First-principles data

Q: What does r2SCAN give for HfTeO$_5$ (space group P2$_1$/c, No. 14)?
A: The volume is 12 Å³ per atom.

Q: What does PBEsol give for Zr$_2$Ni$_3$Si (space group P6$_3$/mmc, No. 194)?
A: The bulk modulus is 181 GPa.

Task: estimate the r2SCAN result for a neutral vacancy on the Se sublattice (V$_{\mathrm{Se}}$) in Na$_4$MgSi$_2$Se$_6$ (space group C2, No. 5).
Answer: change of the net moment by a vacancy 0.00 μB

Q: What does r2SCAN+rVV10, harmonic give for KSO$_2$Br (space group Pmmn, No. 59)?
A: The lowest optical phonon at Γ (negative if imaginary) by r2SCAN is -21 cm⁻¹, the highest phonon at Γ without the LO shift by r2SCAN is 1208 cm⁻¹, the lowest phonon among the waves that double the cell (negative if imaginary) by r2SCAN is -18 cm⁻¹, the most imaginary phonon (negative, or 0 if there is none) by r2SCAN is -21 cm⁻¹ and the top of the phonon spectrum by r2SCAN is 1229 cm⁻¹.